Relaxed structures from a DFT study of HBr adsorbed on bare β-Si3N4(10-10)

They can include metastable forms and reference structures, such as a clean host or a free molecule. Learned potentials proposed many of the starting structures, and made any amorphous part.

A slab (BrH13N48Si36), relaxed in r2SCAN+rVV10 with the first 48 atoms held:
98
Lattice="11.5584 0 0 -1.5723 11.451 0 0 0 23" pbc="T T F"
H 10.957 0.417 5
H 8.768 2.325 5
H 6.58 4.234 5
H 4.391 6.143 5
H 2.203 8.051 5
H 0.014 9.96 5
H 4.838 0.961 6.159
H 2.649 2.869 6.159
H 0.461 4.778 6.159
H 9.831 6.686 6.159
H 7.642 8.595 6.159
H 5.454 10.504 6.159
Si 10.872 0.317 6.477
Si 8.683 2.225 6.477
Si 6.495 4.134 6.477
Si 4.306 6.042 6.477
Si 2.118 7.951 6.477
Si -0.071 9.859 6.477
N 5.232 0.477 6.955
N 9.247 0.663 6.975
N 3.044 2.386 6.955
N 7.058 2.571 6.975
N 0.855 4.294 6.955
N 4.87 4.48 6.975
N 10.225 6.203 6.955
N 2.681 6.388 6.975
N 8.037 8.111 6.955
N 0.493 8.297 6.975
N 5.848 10.02 6.955
N 9.863 10.205 6.975
N 0.355 1.511 7.179
N 9.725 3.42 7.179
N 7.536 5.328 7.179
N 5.348 7.237 7.179
N 3.159 9.145 7.179
N 0.971 11.054 7.179
Si 1.998 1.187 7.629
Si -0.191 3.095 7.629
Si 9.18 5.003 7.629
Si 6.991 6.912 7.629
Si 4.803 8.82 7.629
Si 2.614 10.729 7.629
Si 6.138 1.516 7.997
Si 3.95 3.425 7.997
Si 1.761 5.333 7.997
Si -0.427 7.242 7.997
Si 8.943 9.15 7.997
Si 6.754 11.059 7.997
N 7.273 0.603 8.904
N 5.065 2.516 8.906
N 2.901 4.425 8.904
N 0.69 6.338 8.907
N 10.078 8.238 8.904
N 7.868 10.15 8.906
N -0.012 3.273 9.344
N 7.144 7.06 9.361
N 2.766 10.878 9.361
N 1.971 1.134 9.469
N 9.153 4.951 9.469
N 4.777 8.77 9.471
Si 3.464 0.562 10.398
Si 1.181 2.535 10.393
Si 10.65 4.359 10.391
Si 8.382 6.351 10.399
Si 6.273 8.195 10.398
Si 4.004 10.172 10.399
Si 10.185 8.393 10.65
Si 7.395 0.754 10.651
Si 5.219 2.641 10.652
Si 3.003 4.566 10.651
Si 0.833 6.456 10.653
Si 8.018 10.289 10.653
Si 8.094 3.725 10.809
Si 3.703 7.543 10.826
Si -0.678 11.375 10.809
N 6.978 2.473 10.868
N 2.595 6.286 10.875
N 9.779 10.11 10.868
N 9.099 0.489 11.035
N 4.721 4.304 11.014
N 0.343 8.121 11.015
N 0.208 1.372 11.339
N 9.623 3.24 11.336
Si 5.786 5.508 11.29
Si 1.403 9.329 11.291
N 4.27 1.55 11.382
N 2.062 3.464 11.377
N 7.402 5.178 11.354
N -0.113 5.358 11.38
N 5.241 7.065 11.356
N 9.251 7.288 11.379
N 3.021 9.001 11.359
N 7.079 9.184 11.38
N 0.858 10.885 11.351
N 4.873 11.109 11.377
Si 10.136 1.666 11.527
Br 10.037 1.548 14.123
H 10.982 2.624 14.172

A slab (BrH13N48Si36), relaxed in r2SCAN+rVV10 with the first 48 atoms held:
98
Lattice="11.5584 0 0 -1.5723 11.451 0 0 0 23" pbc="T T F"
H 10.957 0.417 5
H 8.768 2.325 5
H 6.58 4.234 5
H 4.391 6.143 5
H 2.203 8.051 5
H 0.014 9.96 5
H 4.838 0.961 6.159
H 2.649 2.869 6.159
H 0.461 4.778 6.159
H 9.831 6.686 6.159
H 7.642 8.595 6.159
H 5.454 10.504 6.159
Si 10.872 0.317 6.477
Si 8.683 2.225 6.477
Si 6.495 4.134 6.477
Si 4.306 6.042 6.477
Si 2.118 7.951 6.477
Si -0.071 9.859 6.477
N 5.232 0.477 6.955
N 9.247 0.663 6.975
N 3.044 2.386 6.955
N 7.058 2.571 6.975
N 0.855 4.294 6.955
N 4.87 4.48 6.975
N 10.225 6.203 6.955
N 2.681 6.388 6.975
N 8.037 8.111 6.955
N 0.493 8.297 6.975
N 5.848 10.02 6.955
N 9.863 10.205 6.975
N 0.355 1.511 7.179
N 9.725 3.42 7.179
N 7.536 5.328 7.179
N 5.348 7.237 7.179
N 3.159 9.145 7.179
N 0.971 11.054 7.179
Si 1.998 1.187 7.629
Si -0.191 3.095 7.629
Si 9.18 5.003 7.629
Si 6.991 6.912 7.629
Si 4.803 8.82 7.629
Si 2.614 10.729 7.629
Si 6.138 1.516 7.997
Si 3.95 3.425 7.997
Si 1.761 5.333 7.997
Si -0.427 7.242 7.997
Si 8.943 9.15 7.997
Si 6.754 11.059 7.997
N 7.273 0.611 8.922
N 5.063 2.508 8.921
N 2.887 4.411 8.908
N 0.696 6.341 8.92
N 10.067 8.233 8.922
N 7.881 10.164 8.905
N 7.181 7.079 9.344
N -0.073 3.226 9.367
N 9.265 5.077 9.384
N 4.798 8.767 9.45
N 2.759 10.854 9.356
N 1.942 1.106 9.475
Si 10.581 4.378 10.348
Si 8.307 6.223 10.307
Si 3.451 0.523 10.392
Si 1.173 2.529 10.402
Si 6.238 8.123 10.405
Si 3.988 10.105 10.377
Si 10.203 8.413 10.627
Si 7.337 0.687 10.681
Si 5.146 2.648 10.689
Si 3.032 4.543 10.668
Si 0.817 6.409 10.671
Si 7.994 10.248 10.651
Si -0.682 11.354 10.801
N 2.559 6.24 10.921
Si 3.692 7.465 10.886
N 9.762 10.089 10.884
N 9.065 0.451 11.041
N 6.882 2.368 11.023
N 4.725 4.303 11.037
N 0.304 8.078 11.075
Si 7.942 3.604 11.173
N 0.189 1.346 11.347
Si 10.132 1.663 11.265
N 9.564 3.223 11.339
N 5.233 7.006 11.328
N 9.237 7.222 11.328
N 2.992 8.944 11.33
Si 1.385 9.286 11.312
N 0.84 10.84 11.336
N 4.212 1.52 11.387
N 2.028 3.477 11.372
N 7.375 5.15 11.355
N -0.209 5.364 11.385
N 7.12 9.091 11.359
N 4.857 11.007 11.388
Si 5.708 5.436 11.821
H 9.701 6.702 12.069
Br 5.622 5.235 14.015

A slab (BrH13N48Si36), relaxed in r2SCAN+rVV10 with the first 48 atoms held:
98
Lattice="11.5584 0 0 -1.5723 11.451 0 0 0 23" pbc="T T F"
H 10.957 0.417 5
H 8.768 2.325 5
H 6.58 4.234 5
H 4.391 6.143 5
H 2.203 8.051 5
H 0.014 9.96 5
H 4.838 0.961 6.159
H 2.649 2.869 6.159
H 0.461 4.778 6.159
H 9.831 6.686 6.159
H 7.642 8.595 6.159
H 5.454 10.504 6.159
Si 10.872 0.317 6.477
Si 8.683 2.225 6.477
Si 6.495 4.134 6.477
Si 4.306 6.042 6.477
Si 2.118 7.951 6.477
Si -0.071 9.859 6.477
N 5.232 0.477 6.955
N 9.247 0.663 6.975
N 3.044 2.386 6.955
N 7.058 2.571 6.975
N 0.855 4.294 6.955
N 4.87 4.48 6.975
N 10.225 6.203 6.955
N 2.681 6.388 6.975
N 8.037 8.111 6.955
N 0.493 8.297 6.975
N 5.848 10.02 6.955
N 9.863 10.205 6.975
N 0.355 1.511 7.179
N 9.725 3.42 7.179
N 7.536 5.328 7.179
N 5.348 7.237 7.179
N 3.159 9.145 7.179
N 0.971 11.054 7.179
Si 1.998 1.187 7.629
Si -0.191 3.095 7.629
Si 9.18 5.003 7.629
Si 6.991 6.912 7.629
Si 4.803 8.82 7.629
Si 2.614 10.729 7.629
Si 6.138 1.516 7.997
Si 3.95 3.425 7.997
Si 1.761 5.333 7.997
Si -0.427 7.242 7.997
Si 8.943 9.15 7.997
Si 6.754 11.059 7.997
N 7.287 0.624 8.914
N 5.063 2.515 8.911
N 2.889 4.42 8.921
N 0.689 6.327 8.921
N 10.073 8.234 8.907
N 7.873 10.141 8.924
N 4.946 8.964 9.347
N -0.059 3.228 9.358
N 7.113 7.06 9.372
N 2.752 10.833 9.37
N 1.953 1.103 9.471
N 9.131 4.951 9.463
Si 6.11 8.142 10.3
Si 3.464 0.52 10.403
Si 1.171 2.506 10.39
Si 10.609 4.353 10.384
Si 8.352 6.338 10.404
Si 4.007 10.056 10.356
Si 8.044 10.296 10.627
Si 7.334 0.712 10.663
Si 5.188 2.628 10.663
Si 2.966 4.546 10.687
Si 0.815 6.42 10.689
Si 10.185 8.366 10.654
Si 8.037 3.695 10.839
Si -0.674 11.344 10.807
N 6.94 2.434 10.906
N 9.765 10.086 10.883
N 4.696 4.288 11.037
N 2.517 6.198 11.044
N 0.325 8.097 11.031
N 9.063 0.443 11.077
Si 1.415 9.296 11.25
N 0.184 1.333 11.341
Si 10.129 1.662 11.317
N 9.58 3.213 11.337
N 7.367 5.165 11.345
Si 5.748 5.51 11.283
N 3.019 8.924 11.341
N 7.017 9.157 11.327
N 0.849 10.848 11.342
N 4.273 1.506 11.382
N 2.052 3.401 11.383
N -0.203 5.362 11.381
N 5.178 7.068 11.362
N 9.17 7.33 11.374
N 4.873 11.001 11.369
Si 3.511 7.337 11.799
H 6.488 9.496 12.125
Br 3.402 7.161 14.002
